Zr₂TaC₂N (P3̄m1, No. 164)
functional: DFT-PBEsol
lowest optical phonon at the zone centre (negative if imaginary): 134.6 cm⁻¹
resistivity from phonons at 300 K (in the basal plane): 16.19 μΩ cm
resistivity from phonons at 300 K (along c): 22.04 μΩ cm
electrons' mean free path at 300 K: 6.611 nm